First-principles data

PW91 predicts that BaCaO6Sn2 in P4/mmm (on the lattice of SrCaSn2O6) has an average electron effective mass of 0.19 m0.